First-principles data

crystal	space group	case	theory	remark	effective mass of electrons [mₑ]
InScO3	R3c	-	WC	-	0.39
PbTi2SnO6	P4/mmm	at 6 GPa	PBEsol	doubtful	0.63
Y2TaAsO8	Cm	-3% biaxial strain in the (100) plane	r²SCAN	-	1.71
AlBP2	P3m1	+2% biaxial strain in the (0001) plane, other dimensions held	SCAN	-	0.41
BeZn2S2Se	P3m1	-	PBEsol	-	0.18
rutile-type nickel fluoride	-	+0.8% biaxial strain in the (001) plane	PBE	-	2.15
B3NP2	Imm2	+3% biaxial strain in the (100) plane	PBE	doubtful	0.37
cubic zirconia	-	-	LDA	-	0.75
Zn2NBr	Pnma	+2.4% biaxial strain in the (100) plane, other dimensions held	PBE	-	0.21
BiPb2TaO6	Amm2	-	r²SCAN+rVV10	doubtful: it relaxed to a cell whose proportions differ from the given one's by over 8%	0.53
Ga4AlPAs4	Cm	-	PBEsol	-	0.06
magnesium oxide (MgO)	P63mc	on the lattice of ZnO	PBE+D4	-	0.34